Simulation summary

Compound	Symmetry	System	Theory	Result
Ba3Al3As5	R-3c	Co on Al's site, site 18e at 0.27 0 0.25	r2SCAN+rVV10 with HSE06 band edges	zero phonon line (hole capture at charge -2) 1.32 eV; relaxation energy (hole capture at charge -2) 0.32 eV; mean phonon energy (hole capture at charge -2) 23 meV; lower bound on the Huang Rhys factor (hole capture at charge -2) 14.0; classical barrier to nonradiative capture (hole capture at charge -2) 0.76 eV; emission peak if radiative (hole capture at charge -2) 0.99 eV
BaZnP₂O₇ (barium zinc diphosphate)	P1̄	(100) facet, O termination above O and BaZnO, from the bulk band edges	HSE06	electron affinity 1.6 eV